Computed values

Q: What does transition-state theory on rev-vdW-DF2//r2SCAN+rVV10 give for the reaction O-H* + GaCl3 → O-GaCl2* + HCl at a full inhibitor layer of aniline (bound by aniline + OH* → C6H6N* + H2O; 4.5 per nm²) on amorphous Al2O3 surface with an OH density of 7.2 nm⁻² (1.11 nm² surface unit cell, gas-phase pressure of 10 Pa) (remark: not checked against measurements; from a constrained structure, not a true saddle; one patch of a glass that a learned potential made; the slab has a lower form; the top may be a constrained point on the way into the layer; with estimated vibrations)?
A: The Arrhenius activation energy referenced to the adsorbed state at 250 °C is 1.65 eV, the log10(k/s⁻¹) from the adsorbed state at 250 °C is -2.8, the log10 k_r (reverse reaction, k_r in s⁻¹) at 250 °C is 2.5 and the log10 of the reaction probability per surface collision at 250 °C is -18.0.